Calculations on a (0001)-oriented surface of Mn3Ge (P6_3/mmc) (t_film = 6.2 Å) with r2SCAN (remark: doubtful: it includes the strain energy of another functional's geometry) yield a γ_surf of 1.74 J m⁻².
With SOGGA, we obtain for a (100)-oriented surface of CaNi4Sn6 (I-42m) (t_film = 10.1 Å) (remark: doubtful: it includes the strain energy of another functional's geometry) a γ_surf of 1.08 J m⁻².
With PET-OMAD-S (machine-learned potential), we obtain for a (001)-oriented surface of VW (P4/nmm) (t_film = 12.2 Å) a γ_surf of 3.82 J m⁻².
Calculations on a (101)-oriented surface of Ba5Sr4Mg (P4/mmm) (t_film = 12.9 Å) with HSE06 (remark: doubtful: it includes the strain energy of another functional's geometry) yield a γ_surf of 0.40 J m⁻².
Calculations on a (100)-oriented surface of CaIr2GaSi (P4/nmm) (t_film = 6.2 Å) with PET-MAD-S 1.6 (machine-learned potential) yield a γ_surf of 1.53 J m⁻².
With SevenNet-0 (machine-learned potential), we obtain for a (100)-oriented surface of Hf2CrSi2 (P4/mbm) (t_film = 12.8 Å) a γ_surf of 2.49 J m⁻².
Calculations on a (010)-oriented surface of Sc4N2Se3 (C2/m) (t_film = 5.5 Å) with LDA (remark: doubtful: it includes the strain energy of another functional's geometry) yield a γ_surf of 1.38 J m⁻².
With PBEsol+D3, we obtain for a (100)-oriented surface of Ba2CaB2S6 (C2/m) (t_film = 5.0 Å) (remark: doubtful: it includes the strain energy of another functional's geometry) a γ_surf of 0.67 J m⁻².
Calculations on a (010)-oriented surface of Ti5NbIr6 (Immm) (t_film = 10.5 Å) with HSE06 (remark: doubtful: it includes the strain energy of another functional's geometry) yield a γ_surf of 3.12 J m⁻².
Calculations on a (11-20)-oriented surface of RbMgCrBr6 (P312) (t_film = 13.3 Å) with HSE06 yield a γ_surf of 0.18 J m⁻².
Calculations on the (110) surface of Ti3WRu2 (P4/mmm) (6.5 Å film) with PBEsol yield a γ_surf of 2.91 J m⁻².
Calculations on a (010)-oriented surface of Y2Ni2Sn (Immm) (t_film = 11.1 Å) with PBEsol yield a γ_surf of 1.38 J m⁻².
With LDA, we obtain for a (110)-oriented surface of ZrTiPd2 (P4/mmm) (t_film = 10.8 Å) (remark: doubtful: it includes the strain energy of another functional's geometry) a γ_surf of 1.97 J m⁻².
Calculations on the (100) surface of GaI2 (C2) (12.4 Å film) with r2SCAN+rVV10 yield a γ_surf of 0.14 J m⁻².
With PBEsol, we obtain for the (001) surface of LaNiAu2 (Cmcm) (11.2 Å film) a γ_surf of 1.35 J m⁻².
With PBEsol, we obtain for a (010)-oriented surface of Ta2Nb3Ru (Cmmm) (t_film = 20.4 Å) a γ_surf of 2.58 J m⁻².
With LDA, we obtain for a (110)-oriented surface of Pt2Pd (I4/mmm) (t_film = 3.9 Å) (remark: doubtful: it includes the strain energy of another functional's geometry) a γ_surf of 2.39 J m⁻².
With PBEsol, we obtain for the (100) surface of Sr2CoTcO6 (I4/m) (5.5 Å film) (remark: not the ground state) a γ_surf of 0.86 J m⁻².
Calculations on a (010)-oriented surface of Mn3Ru2CoAs3 (Amm2) (t_film = 16.5 Å) with MACE-MPA-0 (machine-learned potential) yield a γ_surf of 1.29 J m⁻².
Calculations on a (100)-oriented surface of SrScP (P4/nmm) (t_film = 16.6 Å) with PET-OMAD-S (machine-learned potential) yield a γ_surf of 0.74 J m⁻².
With r2SCAN+SOC, we obtain for a (010)-oriented surface of imiterite Ag2HgS2 (t_film = 11.8 Å) (remark: doubtful: it includes the strain energy of another functional's geometry) a γ_surf of 0.50 J m⁻².
With r2SCAN+rVV10, we obtain for a (001)-oriented surface of NbNiAs (Pnma) (t_film = 10.8 Å) a γ_surf of 2.14 J m⁻².
With r2SCAN, we obtain for a (010)-oriented surface of Y7Pt2Se2 (Imm2) (t_film = 15.1 Å) a γ_surf of 1.48 J m⁻².
Calculations on a (001)-oriented surface of TaMoB (Cmcm) (t_film = 7.9 Å) with PBEsol yield a γ_surf of 3.83 J m⁻².